Relaxed structures from a DFT study of H at the Σ11 (113)[1-10] symmetric tilt grain boundary in fcc Ag

They can include metastable forms and reference structures, such as a clean host or a free molecule. Learned potentials proposed many of the starting structures, and made any amorphous part.

A periodic cell (Ag108H), relaxed in r2SCAN:
109
Lattice="12.3151 0 0 0 12.3151 0 0 0 12.3151" pbc="T T T"
Ag 8.208 0.002 0
Ag 8.208 4.106 -0.001
Ag 4.104 8.211 -0.001
Ag 8.208 8.212 0.001
Ag 12.312 8.211 0
Ag 4.142 2.051 2.049
Ag 6.156 -0.001 2.053
Ag 10.26 -0.001 2.052
H 2.05 2.054 2.052
Ag 8.208 2.054 2.052
Ag 12.275 2.057 2.055
Ag 2.053 4.148 2.052
Ag 6.157 4.108 2.052
Ag 10.26 4.108 2.052
Ag 4.107 6.16 2.053
Ag 8.208 6.157 2.052
Ag 12.309 6.159 2.052
Ag 2.051 8.211 2.052
Ag 6.156 8.212 2.051
Ag 10.261 8.21 2.053
Ag 4.107 10.263 2.052
Ag 8.209 10.265 2.053
Ag 12.309 10.262 2.052
Ag 2.049 12.275 2.052
Ag 8.208 0.001 4.105
Ag 2.054 2.052 4.145
Ag 6.157 2.054 4.109
Ag 10.26 2.054 4.109
Ag 4.116 4.116 4.116
Ag 8.208 4.106 4.104
Ag 12.301 4.117 4.116
Ag 2.05 6.159 4.11
Ag 6.161 6.163 4.108
Ag 10.256 6.163 4.109
Ag 4.104 8.211 4.104
Ag 8.208 8.211 4.104
Ag 12.312 8.211 4.105
Ag 2.05 10.263 4.11
Ag 6.161 10.26 4.109
Ag 10.256 10.261 4.108
Ag 4.115 12.305 4.115
Ag 12.302 12.306 4.115
Ag 2.051 0 6.158
Ag 6.16 -0.001 6.162
Ag 10.257 0 6.162
Ag 4.106 2.054 6.159
Ag 8.208 2.054 6.157
Ag 12.31 2.053 6.158
Ag 2.051 4.108 6.158
Ag 6.16 4.107 6.161
Ag 10.256 4.107 6.162
Ag 4.106 6.162 6.161
Ag 8.209 6.159 6.16
Ag 12.311 6.162 6.163
Ag 2.052 8.212 6.157
Ag 6.158 8.21 6.159
Ag 10.26 8.211 6.159
Ag 4.106 10.26 6.162
Ag 8.208 10.263 6.16
Ag 12.312 10.26 6.162
Ag 4.104 0.002 8.209
Ag 8.209 0.004 8.21
Ag 12.313 0.001 8.21
Ag 2.051 2.054 8.21
Ag 6.156 2.053 8.21
Ag 10.261 2.054 8.21
Ag 4.104 4.106 8.209
Ag 8.208 4.103 8.21
Ag 12.312 4.105 8.21
Ag 2.05 6.156 8.209
Ag 6.158 6.159 8.21
Ag 10.259 6.159 8.21
Ag -0.001 8.212 8.21
Ag 4.103 8.21 8.209
Ag 8.208 8.211 8.21
Ag 2.051 10.266 8.21
Ag 6.157 10.263 8.209
Ag 10.259 10.264 8.21
Ag 2.051 0 10.261
Ag 6.16 0 10.257
Ag 10.256 0 10.258
Ag 4.106 2.054 10.261
Ag 8.208 2.053 10.263
Ag 12.31 2.053 10.26
Ag 2.051 4.108 10.261
Ag 6.16 4.107 10.257
Ag 10.257 4.108 10.258
Ag 4.105 6.162 10.257
Ag 8.208 6.159 10.26
Ag 12.311 6.162 10.257
Ag 2.05 8.211 10.262
Ag 6.157 8.211 10.26
Ag 10.259 8.212 10.261
Ag 4.105 10.26 10.257
Ag 8.207 10.264 10.26
Ag 12.31 10.261 10.258
Ag 2.047 2.056 12.274
Ag 6.157 2.053 12.31
Ag 10.259 2.054 12.311
Ag 4.114 4.116 12.304
Ag 12.301 4.117 12.304
Ag 2.051 6.159 12.309
Ag 6.16 6.162 12.311
Ag 10.255 6.162 12.311
Ag 2.051 10.263 12.31
Ag 6.16 10.26 12.31
Ag 10.256 10.26 12.311
Ag 4.115 12.305 12.303
Ag 12.301 12.306 12.304

A periodic cell (Ag108H), relaxed in r2SCAN:
109
Lattice="12.3151 0 0 0 12.3151 0 0 0 12.3151" pbc="T T T"
Ag 6.161 2.057 0
Ag 4.118 4.119 0
Ag 2.054 6.162 -0.001
Ag 6.16 6.163 -0.001
Ag 6.162 10.262 -0.001
Ag 10.253 10.255 0.001
H 1.033 1.034 1.029
Ag 6.16 0.001 2.055
Ag 4.122 2.059 2.059
Ag 8.206 2.057 2.056
Ag 12.256 2.11 2.108
Ag 2.058 4.122 2.058
Ag 6.163 4.112 2.054
Ag 10.251 4.119 2.055
Ag 4.109 6.163 2.056
Ag 8.208 6.163 2.055
Ag 12.312 6.162 2.054
Ag 2.054 8.209 2.055
Ag 6.159 8.211 2.054
Ag 10.259 8.208 2.056
Ag 12.311 10.248 2.059
Ag 4.117 10.255 2.055
Ag 8.205 10.26 2.055
Ag 2.107 12.263 2.11
Ag 10.246 12.312 2.059
Ag 4.116 0.002 4.118
Ag 8.206 0.001 4.11
Ag 2.057 2.06 4.122
Ag 6.163 2.056 4.111
Ag 10.25 2.055 4.118
Ag 4.108 4.107 4.107
Ag 8.208 4.111 4.11
Ag 12.313 4.118 4.117
Ag 2.054 6.163 4.11
Ag 6.159 6.159 4.108
Ag 10.258 6.163 4.11
Ag 4.109 8.21 4.108
Ag 8.21 8.213 4.109
Ag 12.313 8.207 4.111
Ag 2.054 10.254 4.118
Ag 6.16 10.261 4.11
Ag 10.261 10.264 4.108
Ag 12.309 12.311 4.122
Ag 2.054 0.002 6.161
Ag 6.16 0 6.16
Ag 10.258 0.001 6.163
Ag 4.11 2.057 6.161
Ag 8.208 2.055 6.161
Ag 12.312 2.056 6.161
Ag 2.054 4.112 6.162
Ag 6.159 4.108 6.159
Ag 10.258 4.111 6.163
Ag 4.108 6.16 6.158
Ag 8.209 6.161 6.16
Ag 12.313 6.16 6.161
Ag 2.054 8.21 6.16
Ag 6.159 8.212 6.159
Ag 10.261 8.212 6.159
Ag 4.109 10.261 6.16
Ag 8.209 10.263 6.159
Ag 12.314 10.261 6.163
Ag 4.111 0.001 8.204
Ag 8.209 0.002 8.21
Ag 12.313 0 8.207
Ag 2.054 2.057 8.208
Ag 6.16 2.055 8.208
Ag 10.258 2.056 8.207
Ag 4.109 4.111 8.207
Ag 8.21 4.109 8.211
Ag 12.312 4.111 8.207
Ag 2.054 6.162 8.208
Ag 6.16 6.161 8.209
Ag 10.26 6.161 8.211
Ag -0.001 8.211 8.209
Ag 4.108 8.213 8.209
Ag 8.209 8.213 8.21
Ag 2.056 10.26 8.205
Ag 6.159 10.264 8.211
Ag 10.259 10.264 8.209
Ag 4.119 2.056 10.25
Ag 12.31 2.059 10.248
Ag 2.053 4.12 10.25
Ag 2.058 12.312 10.245
Ag 6.161 0 10.259
Ag 10.253 0.001 10.253
Ag 8.205 2.055 10.259
Ag 6.16 4.11 10.258
Ag 10.26 4.109 10.261
Ag 4.109 6.163 10.258
Ag 8.21 6.161 10.26
Ag 12.314 6.165 10.258
Ag 2.054 8.208 10.259
Ag 6.158 8.214 10.261
Ag 10.259 8.211 10.259
Ag -0.001 10.256 10.253
Ag 4.107 10.264 10.261
Ag 8.207 10.262 10.26
Ag 8.207 0 12.314
Ag 2.111 2.112 12.256
Ag 10.246 2.061 12.31
Ag 8.205 4.113 12.313
Ag 12.309 4.123 12.309
Ag 10.258 6.165 12.313
Ag 4.11 8.207 12.313
Ag 8.209 8.211 12.313
Ag 12.313 8.209 12.313
Ag 2.059 10.247 12.311
Ag 4.12 12.313 12.311
Ag 12.262 12.264 12.263

A periodic cell (Ag107H), relaxed in r2SCAN:
108
Lattice="12.3151 0 0 0 12.3151 0 0 0 12.3151" pbc="T T T"
H 9.079 11.443 0.868
Ag 2.046 0.009 2.043
Ag 6.155 0.017 2.029
Ag 10.243 0.038 2.034
Ag 4.102 2.057 2.04
Ag 8.194 2.058 2.029
Ag 12.298 2.055 2.039
Ag 2.045 4.108 2.045
Ag 6.151 4.109 2.039
Ag 10.251 4.108 2.041
Ag 4.102 6.165 2.045
Ag 8.198 6.165 2.042
Ag 12.308 6.16 2.043
Ag 2.05 8.216 2.045
Ag 6.154 8.228 2.038
Ag 10.256 8.207 2.046
Ag 0.001 10.268 2.048
Ag 4.102 10.275 2.041
Ag 8.173 10.279 2.033
Ag 4.096 0.008 4.1
Ag 8.194 0.014 4.107
Ag 12.297 0.007 4.088
Ag 2.045 2.059 4.097
Ag 6.152 2.058 4.091
Ag 10.248 2.054 4.09
Ag 4.099 4.11 4.096
Ag 8.202 4.116 4.101
Ag 12.307 4.109 4.097
Ag 2.044 6.166 4.096
Ag 6.151 6.165 4.096
Ag 10.253 6.16 4.099
Ag 4.1 8.22 4.097
Ag 8.203 8.227 4.088
Ag 12.307 8.219 4.098
Ag 2.05 10.272 4.1
Ag 6.154 10.277 4.088
Ag 10.256 10.268 4.105
Ag 2.041 0.008 6.146
Ag 8.201 6.171 6.147
Ag 12.305 6.165 6.149
Ag 2.044 8.219 6.149
Ag 6.148 0.008 6.157
Ag 10.252 0.009 6.15
Ag 4.101 2.06 6.151
Ag 8.2 2.059 6.155
Ag 12.306 2.059 6.15
Ag 2.046 4.112 6.151
Ag 6.149 4.11 6.151
Ag 10.253 4.108 6.152
Ag 4.098 6.166 6.151
Ag 6.15 8.219 6.151
Ag 10.253 8.217 6.155
Ag 4.103 10.271 6.151
Ag 8.2 10.273 6.15
Ag 12.307 10.272 6.156
Ag 4.094 0.009 8.202
Ag 8.201 0.007 8.214
Ag 12.309 0.008 8.199
Ag 2.046 2.059 8.206
Ag 6.154 2.055 8.214
Ag 10.249 2.058 8.207
Ag 4.101 4.109 8.206
Ag 8.2 4.115 8.203
Ag 12.304 4.109 8.204
Ag 2.045 6.165 8.203
Ag 6.149 6.165 8.206
Ag 10.253 6.167 8.208
Ag 4.099 8.22 8.205
Ag 8.2 8.216 8.201
Ag 12.307 8.219 8.204
Ag 2.046 10.271 8.206
Ag 6.15 10.275 8.209
Ag 10.25 10.275 8.207
Ag 2.047 0.009 10.254
Ag 6.174 0.006 10.278
Ag 10.237 0.016 10.258
Ag 8.202 2.034 10.279
Ag 4.108 2.054 10.259
Ag 12.299 2.057 10.256
Ag 2.045 4.108 10.255
Ag 6.155 4.102 10.261
Ag 10.247 4.106 10.256
Ag 4.099 6.165 10.254
Ag 8.2 6.161 10.255
Ag 12.305 6.165 10.255
Ag 2.044 8.22 10.255
Ag 6.151 8.226 10.257
Ag 10.249 8.228 10.258
Ag 4.101 10.276 10.256
Ag 8.193 10.287 10.259
Ag 12.299 10.276 10.258
Ag 0 0.015 12.302
Ag 4.107 0.009 12.303
Ag 6.174 2.033 12.309
Ag 2.049 2.061 12.306
Ag 10.238 2.055 12.3
Ag 4.097 4.114 12.307
Ag 8.197 4.103 12.304
Ag 12.31 4.116 12.305
Ag 2.039 6.169 12.306
Ag 6.15 6.162 12.305
Ag 10.252 6.163 12.305
Ag 4.092 8.214 12.307
Ag 8.197 8.21 12.3
Ag 12.296 8.229 12.308
Ag 2.045 10.273 12.305
Ag 6.151 10.286 12.3
Ag 10.248 10.281 12.277

A periodic cell (Ag110H), relaxed in r2SCAN with the first 15 atoms held:
111
Lattice="7.2568 4.8136 0 -7.2568 4.8136 0 0 0 27.5464" pbc="T T T"
Ag -2.177 2.419 0
Ag 0.725 2.419 0
Ag 3.628 2.42 0
Ag -0.726 7.233 0
Ag 2.177 7.233 0
Ag -5.08 5.034 1.37
Ag -2.177 5.034 1.37
Ag 0.726 5.034 1.37
Ag 3.628 5.034 1.37
Ag 6.531 5.034 1.37
Ag -5.08 5.034 26.176
Ag -2.177 5.034 26.176
Ag 0.726 5.034 26.176
Ag 3.628 5.034 26.176
Ag 6.531 5.034 26.176
Ag -3.628 2.834 2.518
Ag -0.725 2.833 2.518
Ag 2.178 2.833 2.519
Ag -2.178 7.647 2.519
Ag 0.725 7.648 2.518
Ag 0.726 0.65 3.815
Ag -3.628 5.463 3.814
Ag -0.725 5.463 3.813
Ag 2.177 5.462 3.812
Ag 5.08 5.463 3.813
Ag -2.176 3.265 5.011
Ag 0.726 3.265 5.011
Ag 3.629 3.265 5.014
Ag -0.726 8.079 5.01
Ag 2.177 8.078 5.008
Ag -0.725 1.08 6.276
Ag -5.08 5.895 6.274
Ag -2.175 5.895 6.272
Ag 0.727 5.895 6.274
Ag 3.628 5.895 6.272
Ag -3.63 3.703 7.481
Ag -0.724 3.701 7.484
Ag 2.177 3.701 7.487
Ag 5.083 3.704 7.489
Ag 0.726 8.514 7.484
Ag -2.18 1.52 8.746
Ag 0.725 1.515 8.748
Ag -3.623 6.335 8.743
Ag -0.723 6.331 8.749
Ag 2.178 6.328 8.747
Ag -5.074 4.132 9.945
Ag -2.176 4.139 9.941
Ag 3.632 4.139 9.949
Ag 0.723 4.135 9.951
Ag -0.722 8.947 9.954
Ag -0.735 1.952 11.232
Ag 2.188 1.958 11.213
Ag -2.173 6.763 11.25
Ag 0.726 6.761 11.245
Ag 3.621 6.765 11.246
Ag -6.54 4.539 12.378
Ag -3.594 4.552 12.391
Ag -0.718 4.554 12.403
Ag 2.179 4.556 12.399
Ag 5.074 4.567 12.401
Ag -2.189 2.356 13.777
Ag 0.706 2.414 13.776
H -5.718 5.52 13.786
Ag 2.183 7.14 13.778
Ag -3.601 7.2 13.777
Ag -0.727 7.16 13.776
Ag -0.72 4.555 15.149
Ag -6.545 4.538 15.178
Ag -3.597 4.553 15.16
Ag 2.18 4.558 15.154
Ag 5.073 4.568 15.154
Ag -0.735 1.953 16.321
Ag 2.187 1.959 16.339
Ag -2.172 6.764 16.303
Ag 0.726 6.761 16.309
Ag 3.621 6.766 16.308
Ag -5.074 4.133 17.608
Ag -2.176 4.141 17.609
Ag 0.723 4.137 17.6
Ag 3.632 4.14 17.604
Ag -0.722 8.947 17.599
Ag -2.179 1.521 18.805
Ag 0.726 1.516 18.803
Ag -3.622 6.336 18.808
Ag -0.722 6.332 18.803
Ag 2.179 6.329 18.805
Ag -3.629 3.704 20.068
Ag -0.723 3.702 20.066
Ag 2.177 3.702 20.064
Ag 5.085 3.705 20.062
Ag 0.727 8.514 20.067
Ag -0.724 1.08 21.274
Ag -5.079 5.895 21.276
Ag -2.174 5.895 21.277
Ag 0.728 5.895 21.275
Ag 3.629 5.895 21.277
Ag -2.176 3.264 22.538
Ag 0.727 3.265 22.538
Ag 3.63 3.265 22.535
Ag -0.725 8.078 22.54
Ag 2.178 8.078 22.541
Ag 0.727 0.649 23.733
Ag -3.628 5.463 23.734
Ag -0.725 5.463 23.734
Ag 2.177 5.462 23.735
Ag 5.081 5.463 23.734
Ag -3.628 2.833 25.029
Ag -0.724 2.832 25.029
Ag 2.178 2.832 25.027
Ag -2.178 7.646 25.029
Ag 0.726 7.648 25.029

A periodic cell (Ag110H), relaxed in r2SCAN with the first 15 atoms held:
111
Lattice="7.2568 4.8136 0 -7.2568 4.8136 0 0 0 27.5464" pbc="T T T"
Ag -2.177 2.419 0
Ag 0.725 2.419 0
Ag 3.628 2.42 0
Ag -0.726 7.233 0
Ag 2.177 7.233 0
Ag -5.08 5.034 1.37
Ag -2.177 5.034 1.37
Ag 0.726 5.034 1.37
Ag 3.628 5.034 1.37
Ag 6.531 5.034 1.37
Ag -5.08 5.034 26.176
Ag -2.177 5.034 26.176
Ag 0.726 5.034 26.176
Ag 3.628 5.034 26.176
Ag 6.531 5.034 26.176
Ag -3.628 2.832 2.52
Ag -0.726 2.832 2.518
Ag 2.178 2.832 2.519
Ag -2.177 7.646 2.519
Ag 0.727 7.646 2.518
Ag 0.726 0.648 3.814
Ag -3.628 5.462 3.814
Ag -0.725 5.461 3.814
Ag 2.178 5.462 3.814
Ag 5.08 5.462 3.814
Ag -2.176 3.263 5.013
Ag 0.726 3.262 5.011
Ag 3.629 3.263 5.011
Ag -0.724 8.075 5.011
Ag 2.178 8.076 5.013
Ag -0.724 1.079 6.273
Ag -5.078 5.891 6.274
Ag -2.177 5.891 6.274
Ag 0.727 5.892 6.273
Ag 3.63 5.891 6.275
Ag -3.627 3.696 7.488
Ag -0.723 3.699 7.488
Ag 2.178 3.698 7.484
Ag 5.082 3.698 7.484
Ag 0.726 8.513 7.488
Ag -2.174 1.511 8.748
Ag 0.724 1.515 8.746
Ag -3.627 6.328 8.747
Ag -0.721 6.329 8.746
Ag 2.177 6.324 8.748
Ag -5.08 4.128 9.945
Ag -2.173 4.128 9.945
Ag 3.63 4.128 9.948
Ag 0.729 4.128 9.954
Ag -0.725 8.942 9.954
Ag -0.729 1.948 11.246
Ag 2.175 1.934 11.233
Ag -2.172 6.747 11.233
Ag 0.732 6.762 11.246
Ag 3.63 6.766 11.238
Ag -6.531 4.558 12.402
Ag -3.627 4.55 12.399
Ag -0.723 4.558 12.402
Ag 2.147 4.559 12.39
Ag 5.113 4.559 12.391
Ag 0.709 2.33 13.777
Ag -2.172 2.386 13.777
H 3.629 4.249 13.776
Ag -3.628 7.07 13.778
Ag -0.709 7.144 13.777
Ag 2.172 7.2 13.777
Ag -6.535 4.558 15.151
Ag -3.63 4.551 15.155
Ag -0.726 4.558 15.151
Ag 2.144 4.559 15.162
Ag 5.109 4.559 15.162
Ag -0.732 1.949 16.306
Ag 2.171 1.933 16.319
Ag -2.174 6.747 16.32
Ag 0.73 6.762 16.306
Ag 3.627 6.765 16.315
Ag -5.084 4.128 17.607
Ag -2.176 4.128 17.607
Ag 0.725 4.128 17.597
Ag 3.627 4.128 17.604
Ag -0.728 8.942 17.598
Ag -2.177 1.51 18.803
Ag 0.722 1.514 18.805
Ag -3.63 6.328 18.805
Ag -0.725 6.327 18.805
Ag 2.174 6.324 18.803
Ag -3.63 3.696 20.062
Ag -0.725 3.7 20.062
Ag 2.175 3.697 20.066
Ag 5.079 3.697 20.066
Ag 0.722 8.513 20.062
Ag -0.727 1.077 21.276
Ag -5.08 5.89 21.275
Ag -2.179 5.89 21.275
Ag 0.725 5.891 21.276
Ag 3.627 5.891 21.273
Ag -2.178 3.262 22.535
Ag 0.725 3.261 22.538
Ag 3.627 3.263 22.539
Ag -0.727 8.075 22.538
Ag 2.176 8.076 22.535
Ag 0.725 0.647 23.734
Ag -3.629 5.462 23.733
Ag -0.726 5.46 23.734
Ag 2.177 5.461 23.733
Ag 5.078 5.461 23.733
Ag -3.629 2.833 25.027
Ag -0.727 2.832 25.03
Ag 2.177 2.832 25.029
Ag -2.178 7.646 25.029
Ag 0.726 7.645 25.03

A periodic cell (Ag110H), relaxed in r2SCAN with the first 15 atoms held:
111
Lattice="7.2568 4.8136 0 -7.2568 4.8136 0 0 0 27.5464" pbc="T T T"
Ag -2.177 2.419 0
Ag 0.725 2.419 0
Ag 3.628 2.42 0
Ag -0.726 7.233 0
Ag 2.177 7.233 0
Ag -5.08 5.034 1.37
Ag -2.177 5.034 1.37
Ag 0.726 5.034 1.37
Ag 3.628 5.034 1.37
Ag 6.531 5.034 1.37
Ag -5.08 5.034 26.176
Ag -2.177 5.034 26.176
Ag 0.726 5.034 26.176
Ag 3.628 5.034 26.176
Ag 6.531 5.034 26.176
Ag -3.628 2.835 2.519
Ag -0.725 2.835 2.519
Ag 2.176 2.835 2.519
Ag -2.178 7.649 2.519
Ag 0.725 7.649 2.517
Ag 0.725 0.655 3.811
Ag -3.628 5.466 3.812
Ag -0.726 5.467 3.812
Ag 2.177 5.467 3.812
Ag 5.078 5.466 3.812
Ag -2.177 3.271 5.009
Ag 0.725 3.271 5.011
Ag 3.627 3.271 5.009
Ag -0.725 8.083 5.007
Ag 2.175 8.083 5.007
Ag -0.729 1.089 6.266
Ag -5.078 5.902 6.266
Ag -2.177 5.903 6.272
Ag 0.725 5.899 6.27
Ag 3.627 5.903 6.272
Ag -3.628 3.714 7.477
Ag -0.728 3.708 7.487
Ag 2.178 3.708 7.487
Ag 5.078 3.714 7.477
Ag 0.725 8.526 7.481
Ag -2.184 1.527 8.746
Ag 0.725 1.525 8.735
Ag -3.624 6.341 8.746
Ag -0.726 6.338 8.738
Ag 2.175 6.338 8.738
Ag -5.076 4.13 9.938
Ag -0.731 8.944 9.938
Ag 0.725 4.146 9.95
Ag -2.176 4.152 9.952
Ag 3.625 4.152 9.952
Ag -0.797 1.967 11.213
Ag 2.246 1.967 11.213
Ag 0.725 6.744 11.237
Ag -2.164 6.776 11.251
Ag 3.613 6.776 11.251
H 0.725 1.512 12.252
Ag -6.532 4.462 12.412
Ag -3.608 4.559 12.408
Ag -0.731 4.578 12.417
Ag 2.18 4.578 12.417
Ag 5.057 4.559 12.408
Ag -2.197 2.374 13.798
Ag -3.61 7.188 13.798
Ag -0.724 7.182 13.792
Ag 2.174 7.182 13.792
Ag 0.725 2.445 13.891
Ag -6.532 4.577 15.176
Ag -3.64 4.585 15.158
Ag -0.739 4.586 15.168
Ag 2.188 4.586 15.168
Ag 5.089 4.585 15.158
Ag -0.734 1.969 16.332
Ag 2.183 1.969 16.332
Ag -2.177 6.783 16.318
Ag 0.725 6.78 16.318
Ag 3.626 6.783 16.318
Ag -5.08 4.152 17.615
Ag -2.185 4.154 17.612
Ag 0.725 4.153 17.61
Ag 3.634 4.154 17.612
Ag -0.727 8.965 17.615
Ag -2.178 1.536 18.812
Ag 0.725 1.533 18.815
Ag -3.629 6.349 18.812
Ag -0.727 6.347 18.805
Ag 2.176 6.347 18.805
Ag -3.63 3.716 20.073
Ag -0.726 3.716 20.067
Ag 2.176 3.716 20.067
Ag 5.08 3.715 20.073
Ag 0.725 8.526 20.071
Ag -0.725 1.092 21.281
Ag -5.082 5.905 21.281
Ag -2.177 5.906 21.277
Ag 0.725 5.906 21.277
Ag 3.627 5.906 21.277
Ag -2.176 3.273 22.541
Ag 0.725 3.274 22.539
Ag 3.627 3.273 22.541
Ag -0.725 8.087 22.543
Ag 2.176 8.088 22.543
Ag 0.725 0.655 23.738
Ag -3.628 5.468 23.737
Ag -0.726 5.468 23.735
Ag 2.176 5.468 23.735
Ag 5.079 5.468 23.737
Ag -3.628 2.836 25.028
Ag -0.725 2.835 25.029
Ag 2.176 2.835 25.029
Ag -2.178 7.649 25.028
Ag 0.725 7.649 25.031

A periodic cell (Ag110H), relaxed in r2SCAN with the first 15 atoms held:
111
Lattice="7.2568 4.8136 0 -7.2568 4.8136 0 0 0 27.5464" pbc="T T T"
Ag -2.177 2.419 0
Ag 0.725 2.419 0
Ag 3.628 2.42 0
Ag -0.726 7.233 0
Ag 2.177 7.233 0
Ag -5.08 5.034 1.37
Ag -2.177 5.034 1.37
Ag 0.726 5.034 1.37
Ag 3.628 5.034 1.37
Ag 6.531 5.034 1.37
Ag -5.08 5.034 26.176
Ag -2.177 5.034 26.176
Ag 0.726 5.034 26.176
Ag 3.628 5.034 26.176
Ag 6.531 5.034 26.176
Ag -3.627 2.834 2.517
Ag -0.726 2.834 2.52
Ag 2.178 2.834 2.52
Ag -2.178 7.648 2.518
Ag 0.726 7.646 2.517
Ag 0.726 0.652 3.812
Ag -3.629 5.465 3.813
Ag -0.725 5.464 3.811
Ag 2.177 5.464 3.811
Ag 5.08 5.465 3.813
Ag -2.178 3.267 5.012
Ag 0.726 3.268 5.011
Ag 3.63 3.267 5.012
Ag -0.725 8.081 5.004
Ag 2.177 8.081 5.004
Ag -0.728 1.085 6.274
Ag -5.076 5.899 6.274
Ag -2.172 5.897 6.271
Ag 0.726 5.891 6.269
Ag 3.624 5.897 6.271
Ag -3.63 3.709 7.483
Ag -0.729 3.704 7.492
Ag 2.18 3.704 7.492
Ag 5.082 3.709 7.483
Ag 0.726 8.51 7.473
Ag -2.191 1.519 8.749
Ag 0.726 1.532 8.717
Ag -3.614 6.333 8.749
Ag -0.72 6.334 8.75
Ag 2.173 6.334 8.75
Ag -5.049 4.108 9.947
Ag -0.755 8.921 9.947
Ag -2.171 4.132 9.958
Ag 0.726 4.139 9.955
Ag 3.623 4.132 9.958
H 0.725 0.629 10.654
Ag -0.758 1.964 11.273
Ag 2.211 1.963 11.273
Ag 0.726 6.742 11.257
Ag -2.171 6.754 11.257
Ag 3.623 6.754 11.257
Ag -3.605 4.549 12.418
Ag 5.058 4.549 12.418
Ag -0.718 4.551 12.416
Ag 2.171 4.551 12.416
Ag -6.53 4.532 12.45
Ag -2.174 2.342 13.791
Ag 0.727 2.363 13.807
Ag -3.63 7.156 13.791
Ag -0.726 7.167 13.78
Ag 2.178 7.167 13.781
Ag -6.53 4.553 15.169
Ag -3.633 4.551 15.158
Ag -0.73 4.558 15.157
Ag 2.183 4.558 15.157
Ag 5.085 4.551 15.158
Ag -0.726 1.943 16.315
Ag 2.179 1.943 16.315
Ag -2.177 6.756 16.305
Ag 0.726 6.753 16.309
Ag 3.63 6.756 16.306
Ag -5.079 4.126 17.605
Ag -2.178 4.127 17.603
Ag 0.727 4.126 17.599
Ag 3.631 4.127 17.603
Ag -0.725 8.939 17.605
Ag -2.178 1.511 18.801
Ag 0.727 1.51 18.802
Ag -3.626 6.325 18.801
Ag -0.725 6.324 18.797
Ag 2.178 6.325 18.797
Ag -3.628 3.695 20.063
Ag -0.724 3.696 20.06
Ag 2.177 3.696 20.06
Ag 5.081 3.695 20.063
Ag 0.726 8.509 20.065
Ag -0.725 1.076 21.273
Ag -5.079 5.89 21.273
Ag -2.175 5.889 21.274
Ag 0.726 5.889 21.271
Ag 3.628 5.889 21.274
Ag -2.176 3.261 22.536
Ag 0.726 3.261 22.536
Ag 3.628 3.261 22.536
Ag -0.725 8.075 22.537
Ag 2.177 8.075 22.537
Ag 0.726 0.646 23.732
Ag -3.629 5.46 23.733
Ag -0.725 5.46 23.732
Ag 2.177 5.46 23.732
Ag 5.08 5.46 23.733
Ag -3.628 2.832 25.027
Ag -0.725 2.832 25.028
Ag 2.177 2.832 25.028
Ag -2.177 7.646 25.027
Ag 0.726 7.646 25.028

A periodic cell (Ag110H), relaxed in r2SCAN with the first 15 atoms held:
111
Lattice="7.2568 4.8136 0 -7.2568 4.8136 0 0 0 27.5464" pbc="T T T"
Ag -2.177 2.419 0
Ag 0.725 2.419 0
Ag 3.628 2.42 0
Ag -0.726 7.233 0
Ag 2.177 7.233 0
Ag -5.08 5.034 1.37
Ag -2.177 5.034 1.37
Ag 0.726 5.034 1.37
Ag 3.628 5.034 1.37
Ag 6.531 5.034 1.37
Ag -5.08 5.034 26.176
Ag -2.177 5.034 26.176
Ag 0.726 5.034 26.176
Ag 3.628 5.034 26.176
Ag 6.531 5.034 26.176
Ag -3.627 2.833 2.517
Ag -0.725 2.834 2.519
Ag 2.178 2.834 2.519
Ag -2.177 7.647 2.519
Ag 0.726 7.647 2.517
Ag 0.726 0.651 3.81
Ag -3.627 5.465 3.81
Ag -0.724 5.464 3.814
Ag 2.178 5.465 3.811
Ag 5.08 5.464 3.814
Ag -2.177 3.268 5.007
Ag 0.729 3.268 5.011
Ag 3.629 3.268 5.011
Ag -0.723 8.081 5.007
Ag 2.178 8.082 5.007
Ag -0.722 1.087 6.27
Ag -5.078 5.896 6.268
Ag -2.177 5.901 6.27
Ag 0.729 5.897 6.27
Ag 3.629 5.898 6.27
Ag -3.627 3.704 7.481
Ag -0.726 3.711 7.48
Ag 2.179 3.707 7.487
Ag 5.085 3.711 7.48
Ag 0.729 8.518 7.481
Ag -2.175 1.528 8.741
Ag 0.723 1.523 8.738
Ag -3.621 6.337 8.738
Ag -0.723 6.342 8.741
Ag 2.179 6.337 8.746
Ag -5.077 4.135 9.946
Ag -2.178 4.142 9.948
Ag 0.72 4.145 9.942
Ag 3.64 4.145 9.942
Ag -0.719 8.955 9.948
Ag 2.179 1.918 11.175
Ag -0.736 1.954 11.237
Ag -2.162 6.768 11.237
Ag 0.725 6.766 11.238
Ag 3.633 6.766 11.237
Ag -6.534 4.549 12.405
Ag -3.62 4.549 12.405
Ag -0.743 4.566 12.405
Ag 2.181 4.639 12.397
Ag 5.103 4.566 12.405
H 2.175 2.794 12.868
Ag -2.201 2.344 13.782
Ag 0.634 2.32 13.84
Ag -3.539 7.134 13.839
Ag -0.704 7.157 13.782
Ag 2.176 7.18 13.781
Ag -6.531 4.544 15.162
Ag -3.635 4.544 15.162
Ag -0.737 4.556 15.156
Ag 2.173 4.565 15.168
Ag 5.084 4.556 15.156
Ag -0.736 1.938 16.321
Ag 2.174 1.935 16.331
Ag -2.173 6.752 16.321
Ag 0.724 6.752 16.314
Ag 3.624 6.752 16.314
Ag -5.083 4.12 17.61
Ag -2.183 4.123 17.611
Ag 0.72 4.122 17.6
Ag 3.629 4.123 17.6
Ag -0.726 8.936 17.611
Ag -2.181 1.507 18.803
Ag 0.721 1.507 18.81
Ag -3.629 6.321 18.81
Ag -0.727 6.32 18.803
Ag 2.174 6.319 18.804
Ag -3.632 3.693 20.069
Ag -0.727 3.692 20.065
Ag 2.175 3.694 20.062
Ag 5.076 3.692 20.065
Ag 0.725 8.506 20.069
Ag -0.729 1.073 21.278
Ag -5.082 5.888 21.279
Ag -2.178 5.886 21.278
Ag 0.724 5.887 21.274
Ag 3.627 5.887 21.274
Ag -2.178 3.26 22.538
Ag 0.725 3.26 22.538
Ag 3.625 3.26 22.538
Ag -0.728 8.073 22.538
Ag 2.175 8.073 22.541
Ag 0.725 0.646 23.735
Ag -3.629 5.459 23.735
Ag -0.726 5.458 23.737
Ag 2.176 5.459 23.733
Ag 5.078 5.458 23.737
Ag -3.629 2.831 25.028
Ag -0.725 2.831 25.028
Ag 2.176 2.831 25.029
Ag -2.179 7.645 25.028
Ag 0.725 7.645 25.028
